Calculated properties

[r2SCAN] barium zinc niobate [P-3m1, no. 164]: fully quasi-harmonic mean linear thermal expansivity at T = 300 K computed with r2SCAN = 11.5 ppm/°C, degree of cancellation of the positive thermal expansivity contribution by negative-γ phonon modes at T = 300 K (r2SCAN meta-GGA) = 0.00 %
[r2SCAN] NbGe [Pnma, no. 62]: G = 47 GPa, Young's modulus (Y) = 129 GPa
[r2SCAN] LiMg3Zn [Cmcm, no. 63]: formation energy from the elements = -0.10 eV atom⁻¹
[r2SCAN+rVV10] Ag2HgGeS4 [Pc, no. 7], (010) face: surface energy γ = 0.31 J/m2